Computed values

Task: estimate the ωB97M-V//ωB97X-D3(BJ) result for gaseous SrCl (name: strontium monochloride) (remark: not checked against measurements).
Answer: vertical ionization energy 5.54 eV, adiabatic ionization energy 5.49 eV, vertical electron affinity 1.11 eV, adiabatic electron affinity 1.17 eV and anion vertical detachment energy 1.18 eV

Task: estimate the B2GP-PLYP-D3(BJ)//ωB97X-D3(BJ) result for gaseous ZnCl(OH) (name: chloro(hydroxo)zinc) (remark: not checked against measurements).
Answer: vertical ionization energy 11.43 eV, adiabatic ionization energy 11.14 eV, adiabatic electron affinity 0.66 eV and anion vertical detachment energy 2.09 eV

Q: What does ωB97M-V//ωB97X-D3(BJ) give for gaseous COBr2 (name: carbonyl bromide)?
A: The vertical ionization energy is 11.02 eV.

Q: What does ωB97M-V//ωB97X-D3(BJ) give for gaseous PH2(NMe2) (name: (dimethylamino)phosphine) (remark: not checked against measurements)?
A: The vertical ionization energy is 8.73 eV and the adiabatic ionization energy is 7.84 eV.